Simulation summary

With DD-r2SCAN, we obtain for the S–vacancy complex (SO–VZn) in B4 ZnO (most stable configuration of each charge state) (remark: not checked against measurements) a relaxation volume (charge +1, Fermi level at the valence band top) of 7.7 Å³, a relaxation volume (charge +1, Fermi level at the conduction band bottom) of 10.2 Å³, a slope of the formation energy with tensile biaxial strain in the (001) plane (charge +1, Fermi level at the valence band top) of -96 meV/%, a slope of the formation energy with tensile strain under uniaxial stress along [100] (charge +1, Fermi level at the valence band top, minimum over orientations) of -54 meV/% and a slope of the formation energy with tensile strain under uniaxial stress along [100] (charge +1, Fermi level at the valence band top, maximum over orientations) of 10 meV/%.
Calculations on a surface Al atom (bonded to 3 N, and to N of the adsorbate; 0.1 Å above the adsorbate-free surface's top heavy atom; one of 2 alike) beside intact adsorbed Hf(NEtMe)4 on clean AlN(101̄0) (surface coverage 0.59 nm⁻²) with PBEsol ΔSCF on r2SCAN+rVV10 geometries (remark: its lab check passed, but had no case like this; partly dissociated, with a bond stretched by over 18%; its calibration, in a metal, may not carry over; at best metastable, as a reacted form is lower) yield a core-level Al 2p3/2 binding energy (from the vacuum level of the adsorbate-free surface, calibrated to one measured line) of 77.31 eV.
With r2SCAN+rVV10, we obtain for the reaction O-H* + SnMe4 → O-SnMe3* + CH4 (first ligand exchange) on hydroxylated α-Al2O3(0001), with 15.3 bridging OH per nm² (1.37 nm² cell) a zero-point correction to the activation barrier (from the adsorbed state) of -0.16 eV, a zero-point correction to the transition-state energy (relative to the separated reactants) of -0.15 eV, a zero-point correction to the adsorption energy before reaction of 0.00 eV and a zero-point correction to the reaction energy (from the separated reactants to the separated products) of -0.06 eV.
Calculations on the reaction Al(EtCp)Cl* → AlCl* + (EtCp)* on Al/Co-terminated CoAl(110) with harmonic transition-state theory on r2SCAN+rVV10//rev-vdW-DF2 (remark: the same calculation in rev-vdW-DF2 missed its lab check on barriers; an adsorbate's ring lies on the surface, and has nearly left its metal; the slab's lower magnetic state isn't used) yield a log10 of the forward rate constant in s⁻¹ (200 °C) of 5.8, a log10 of the forward rate constant in s⁻¹ (300 °C) of 7.1 and a log10 of the forward rate constant in s⁻¹ (400 °C) of 8.0.
Calculations on NO adsorbed on bare MgO(100) (coverage 0.71 per nm², intact) with r2SCAN+rVV10 yield a shortest bond from adsorbate N to surface Mg of 2.39 Å and a largest change in N-O bond length on adsorption of 0.012 Å.
Calculations on interstitial H (Hᵢ) in alpha-quartz GeO₂ (μ_tot(q = 0) = 1 μB, μ_tot(q = -1) = 0 μB) with r2SCAN + one-dimensional multiphonon theory with HSE06 coupling (remark: one charge is never the lowest (negative U); one vibration describes it poorly; from an extrapolated curve; other routes probably dominate; depends on where the coupling is taken; such values missed their lab check badly, and real capture can be far faster) yield a direct multiphonon capture cross-section at 300 K (hole capture at charge -1) of 3.3e-15 cm².
Calculations on the product complex of the gas-phase ligand exchange Ir(EtCp)(CO)2 + Al(CH3)3 → Ir(CH3)(CO)2 + Al(EtCp)(CH3)2 (spin multiplicity 1) with ωB97X-D3(BJ) yield a Al-C distance (bond that the reaction forms) of 2.31 Å and a Al-C Mayer bond order (bond that the reaction forms) of 0.67.
With DD-RSH-CAM, we obtain for Pd on As's site in As2Se3 (C2/m) (on the 4i site with 3 Se neighbours at a mean 2.47 Å) (remark: less sure for a partly filled d or f shell; this method missed its lab check) a transition level above valence band (+1/-1) of 0.39 eV, a transition level below conduction band (+1/-1) of 0.55 eV, a transition level above valence band (-1/-2) of 0.48 eV and a transition level below conduction band (-1/-2) of 0.45 eV.
With rev-vdW-DF2, we obtain for MoCl₅(ads) → MoCl₄(ads) + Cl(ads) on tetragonal MoSi₂(110) (Mo/Si termination) a Mo-Cl distance in the transition state (breaking bond) of 3.73 Å, a magnitude of the transition state's imaginary frequency (rigid slab) of 50 cm-1, a net Bader charge on the adsorbate in the transition state of -1.37 e and a zero-point correction to the forward barrier of -0.01 eV.
With binary-encounter-Bethe (BEB) theory on G0W0 levels//ωB97X-D3(BJ), we obtain for gaseous CHF2Cl (name: chlorodifluoromethane) (remark: this method missed its lab check) a peak total electron-impact ionization cross section of 7.36 Å².
With RPBE, we obtain for P impurity at the Σ7 (321)[1̄11] symmetric tilt grain boundary of face-centered cubic Cu (0.96 nm² per solute atom) (remark: the same calculation in r2SCAN missed its lab check) a segregation energy from a substitutional site in bulk Cu (negative if bound) (most stable site) of -0.79 eV.
Calculations on a Tc atom occupying an In lattice site (TcIn) in cubic In₂O₃ (indium site having 6 oxygen neighbours, mean distance 2.19 Å, excess of spin-up over spin-down worth 1 μB at charge +3 and 2 μB at charge +2) with r2SCAN meta-GGA (remark: this method missed its lab check) yield a transition level above valence band (+3/+2) of 0.27 eV and a transition level below conduction band (+3/+2) of 1.40 eV.